First-principles data

Crystal; Case; Functional; Remark; Result
amorphous In-Ga-Zn oxide (In:Ga:Zn = 5:1:6); "O vacancy with one H 2.4 Å away (charge 0; as H on metal; the missing O was bonded to 2 In and 2 Zn; the metals nearest to the vacant site are In at 1.8 Å, In at 2.0 Å, In at 2.5 Å, Zn at 2.5 Å and Zn at 2.8 Å)"; HSE06 on r2SCAN geometries; "not checked against measurements; a learned potential made the glass; it may ionize in a larger cell; this form is never the stable one in HSE06"; "overall ESR hyperfine broadening from In, Ga and H nuclei (standard deviation σ) 305.6 mT; root-mean-square width of the entire electron spin resonance spectrum arising from indium, gallium and hydrogen hyperfine interactions (neglecting the nucleus that broadens it most) 86.2 mT; spin PR (fraction of the ~160-atom supercell) 0.058"
underdense amorphous InGaZnO4 of density 5.24 g/cm³; "O vacancy holding one H (charge 0; as H on metal; the missing O was bonded to 2 Ga and 1 Zn; nearest metals Ga at 2.1 Å, Ga at 2.5 Å, Zn at 2.7 Å, Ga at 3.4 Å and In at 3.4 Å)"; LAK on r2SCAN geometries; "not checked against measurements; a learned potential made the glass; this form is never the stable one in HSE06"; "overall ESR hyperfine broadening from In, Ga and H nuclei (standard deviation σ) 138.8 mT; root-mean-square width of the entire electron spin resonance spectrum arising from indium, gallium and hydrogen hyperfine interactions (neglecting the nucleus that broadens it most) 12.0 mT; spin PR (fraction of the ~170-atom supercell) 0.022"